- GdFeO3-type SrRuO3, (010) slab: r2SCAN meta-GGA γ_surf 1.34 J/m^2
- Pd4 Sb4 Sc1 V2 (I-42m, #121), (111) slab: r2SCAN meta-GGA γ_surf 1.01 J/m^2
- Fe6 Nb1 Sb4 Ti3 (Cmm2, #35), (201) slab: r2SCAN meta-GGA γ_surf 1.53 J/m^2
- B12 H9 Mg1 (P1, #1), (11-1) slab: r2SCAN meta-GGA (remark: may be polar) γ_surf 0.62 J/m^2
- Bi2 O7 Tc2 (Ima2, #46), (100) slab: r2SCAN meta-GGA (remark: may be polar) γ_surf 1.33 J/m^2
- Rb3BaNi2Ir2O12 (R3m), (02-21) surface: r2SCAN meta-GGA γ_surf 0.57 J/m^2
- Al2 Ge2 O7 (C2/c, #15), (111) slab: r2SCAN meta-GGA γ_surf 1.45 J/m^2
- C1 Co1 Cr3 Ni1 Si1 (F-43m, #216), (100) slab: r2SCAN meta-GGA γ_surf 2.72 J/m^2
- F6 K1 Sc1 Tl2 (Fm-3m, #225), (111) slab: r2SCAN meta-GGA (remark: perhaps lowered by a distortion) γ_surf 0.23 J/m^2
- Li1 Lu2 N8 Na1 O24 (P1, #1), (100) slab: r2SCAN meta-GGA γ_surf 0.11 J/m^2
- Fe4 Ir1 (I4/m, #87), (312) slab: r2SCAN meta-GGA γ_surf 2.70 J/m^2
- La1 Ni1 O3 (R-3c, #167), (10-17) slab: r2SCAN meta-GGA γ_surf 1.47 J/m^2